{"formula": "(100) HfF4 with one additional HfF4 unit", "case": "reaction Hf* + 4 F* + C2H6(g) → HfF3(C2H5)(g) + HF(g) at the added Hf atom (originally bonded to 6 F), 1.52 nm² supercell", "xc": "rev-vdW-DF2//r2SCAN+rVV10", "remark": "r2SCAN+rVV10 missed its lab check on which materials etch", "overall reaction energy per atom removed [eV]": 3.66}
{"formula": "bare TiN(100)", "case": "tricarbonyl(trimethylenemethane)ruthenium adsorbed on a full inhibitor layer of 1,2,4-triazole (bound by triazole → C2H2N3* + ½ H2; 5.6 per nm²), 1.78 nm² cell, gas at 10 Pa", "xc": "transition-state theory on rev-vdW-DF2//r2SCAN+rVV10", "remark": "not checked against measurements; with estimated vibrations", "log10 of the equilibrium fractional coverage by the intact molecule, ignoring reactions (250 °C)": -9.3}
{"formula": "4H-SiC", "case": "complex of a carbon vacancy defect and a silicon vacancy defect, 4H polytype, charge +1, spin 3/2, on the hexagonal site of C and the hexagonal site of Si, about C3v symmetry, nucleus: Si with 4 C at 1.88 to 1.89 Å, 3.58 Å from the atom with the most spin, mean of 3 alike", "xc": "r2SCAN on HSE06 geometries", "remark": "a state with opposed spins is lower; not HSE06's ground state; the isotropic part lacks core polarization", "isotropic ²⁹Si hyperfine coupling a [MHz]": 0.95, "axial ²⁹Si hyperfine coupling b (A∥ = a + 2b) [MHz]": -0.10}
{"formula": "hafnium silicide HfSi", "sg": "Pnma", "case": "silicon vacancy defect", "xc": "r²SCAN", "relaxation volume (192-site supercell) [Å³]": -3.1, "distance from the vacant site to the nearest Si atom [Å]": 2.33}
{"formula": "zinc blende BP", "sg": "F-43m", "case": "aluminum interstitial, q = +3, n_def = 1 × 10²⁰ cm⁻³, no scattering by free carriers", "xc": "HSE06 (partly with r2SCAN force constants) + T-matrix and Boltzmann transport", "remark": "the same calculation in r2SCAN missed its lab check on dopants that give free carriers; from a small supercell, whose images affect the defect strongly", "lattice thermal conductivity at 200 K [W/(m K)]": 437, "lattice thermal conductivity at 400 K [W/(m K)]": 194, "lattice thermal conductivity at 600 K [W/(m K)]": 135}
{"formula": "antipolar orthorhombic (Pbca) ZrO2 doped with 6.25 cat.% Ge", "case": "in-plane lattice fixed to the polar phase's (001) plane at -3% biaxial strain, most stable orientation of this phase, one Zr30Ge2O64 special quasirandom structure", "xc": "DFT-LDA", "remark": "not checked against measurements", "energy relative to the polar Pca21 film [meV per formula unit]": -57.5}
{"formula": "Si-O hydrolysis aided by F⁻ (aqueous, SiO2 modeled as the cluster Si(OH)3-OSiH3)", "case": "3 additional explicit water molecules, 1 M etchant, associative mechanism", "xc": "DLPNO-CCSD(T)/CBS//B3LYP-D4 plus ωB97M-V/SMD solvation", "remark": "this method missed its lab check", "Gibbs energy barrier at 25 °C (largest rise from the reactants or any minimum reached first) [kJ/mol]": 76.2, "log10 of the Eyring rate per bond in s⁻¹ (25 °C, 1 mol/L of etchant)": -0.6}
{"formula": "the gas-phase dissociation MoCp2H → MoCpH + Cp", "xc": "B2GP-PLYP-D3(BJ)//ωB97X-D3(BJ)", "remark": "not checked against measurements; a ground state's spin is unsure", "bond dissociation energy at 0 K [eV]": 5.24}